Simulation summary

| Compound | Case | Method | Remark | Result |
|---|---|---|---|---|
| hydroxylated α-Al2O3(0001) slab carrying 15.3 bridging OH groups per square nanometer of surface | surface O atom (bonded to H and 2 Al, and to Zn of the adsorbate; donating 2 H bonds to O; level with the adsorbate-free surface's top heavy atom; one of 2 alike) beside the adsorbed product of the step O-H* + ZnEt2 → O-ZnEt* + C2H6, adsorbate coverage of 0.73 per nm² | r2SCAN+rVV10 | the product may have lower forms | bond length O-H 0.98 Å; shortest bond length O-Al 1.82 Å; longest bond length O-Al 2.00 Å; bond length O-Zn (to the adsorbate) 2.28 Å; shortest hydrogen-bond length from H to its acceptor (donated to O) 2.02 Å |
| low-cristobalite SiO2 (101) facet terminated by single silanols at 4.9/nm² | O atom (in Cl3H3HfO4Ta; bonded to H and Ta; donating an H bond to O) of the adsorbed product of the step Ta-O-H* + HfCl4 → Ta-O-HfCl3* + HCl (earlier: TaCl5 binds at O-H and loses Cl as HCl, then H2O replaces the grafted group's Cl with OH, releasing HCl (four times)), adsorbate coverage of 0.61 per nm² | r2SCAN+rVV10 | the product may have lower forms | bond length O-H 0.98 Å; bond length O-Ta 1.87 Å; hydrogen-bond length from H to its acceptor (donated to O) 1.79 Å; height above the adsorbate-free surface's top heavy atom 1.0 Å |